Simulation summary

When the removal of one surface atom as SiI(g) on H-terminated Si(100)-(2×1), one H per dimer atom, after substituting I for 1.7 H per nm² (1.18 nm² cell) is calculated with HSE06//r2SCAN+rVV10 (remark: not checked against measurements; an upper bound), the removal energy at the easiest site found, with any ligands taken from the surface is 6.21 eV.

When the removal of one surface atom as Cu(g) on Br-covered Cu(110) at a coverage of 16.7 Br atoms/nm², starting from the clean surface (0.72 nm² cell) is calculated with r2SCAN+rVV10 (remark: not checked against measurements; a rebuilt layer, which a real surface needn't reach; an upper bound), the removal energy at the easiest site found, with any ligands taken from the surface is 5.02 eV.

When the removal of one surface atom as H2O(g) on rearranged form of amorphous HfO2 with F, after adsorbing 5.0 HF per nm² (1.20 nm² cell) is calculated with r2SCAN+rVV10 (remark: not checked against measurements; a rebuilt layer, which a real surface needn't reach; an upper bound; one patch of a glass that a learned potential made), the removal energy at the easiest site found, with any ligands taken from the surface is 1.06 eV.

We ran HSE06//r2SCAN+rVV10 on the removal of one surface atom as GeBr(g) on 2×1-reconstructed Si0.5Ge0.5(100) surface, one H per dimer atom, after 6.5 H per square nanometre are replaced by Br (1.23 nm² cell) (remark: not checked against measurements; an upper bound; one random arrangement of the alloy) and found that its removal energy at the easiest site found, with any ligands taken from the surface is 4.78 eV.

We ran rev-vdW-DF2//r2SCAN+rVV10 on the removal of one surface atom as Al(g) on N-covered Al(110) at a coverage of 17.8 N atoms/nm², starting from the clean surface (0.90 nm² cell) (remark: not checked against measurements; a rebuilt layer, which a real surface needn't reach; an upper bound) and found that its removal energy at the easiest site found, with any ligands taken from the surface is 3.89 eV.

We ran r2SCAN+rVV10 on the removal of one surface atom as Mo(g) on Br-covered Mo(110) at a coverage of 3.6 Br atoms/nm², starting from the clean surface (0.84 nm² cell) (remark: not checked against measurements; an upper bound) and found that its removal energy at the easiest site found, with any ligands taken from the surface is 7.22 eV.

We ran r2SCAN+rVV10 on the removal of one surface atom as GeH2(g) on initially unpassivated, dimerized germanium (100) in the buckled p(2×2) structure, after adsorbing 7.8 hydrogen atoms per nm² (1.28 nm² cell) (remark: not checked against measurements; a rebuilt layer, which a real surface needn't reach; an upper bound) and found that its removal energy at the easiest site found, with any ligands taken from the surface is 3.99 eV.

When the removal of one surface atom as CF2(g) on initially unpassivated, dimerized diamond (100) in the symmetric (2×1) structure, after adsorbing 15.8 fluorine atoms per nm² (1.01 nm² cell) is calculated with HSE06//r2SCAN+rVV10 (remark: not checked against measurements; an upper bound; r2SCAN+rVV10's magnetism here may be an artefact), the removal energy at the easiest site found, with any ligands taken from the surface is 7.60 eV.